DFT results

Within r2SCAN+rVV10, 4H-tin disulfide (space group No. 186) is found to have a mean atomic volume of 23.1 Å³ per atom.
rhombohedral Sr₂AgSb (space group No. 166) was studied in LDA, where its mean atomic volume equals 28.7 Å³ per atom.
Within LDA, MoSi2-type Au₂Al is found to have a mean atomic volume of 15.9 Å³ per atom.
RuRh (space group P4/mmm) was studied in r2SCAN, where its mean atomic volume equals 13.7 Å³ per atom.